DFT results

We ran r2SCAN+U on MnOF in #92 (calculated at 600 K) and found that its cutoff frequency for 50% of the phonon heat transport is 103 1/cm and its cutoff frequency for 90% of the phonon heat transport is 247 1/cm.
When MoO2F2 in #63 (calculated at 600 K) is calculated with r2SCAN+rVV10, the cutoff frequency for 50% of the phonon heat transport is 118 1/cm and the cutoff frequency for 90% of the phonon heat transport is 912 1/cm.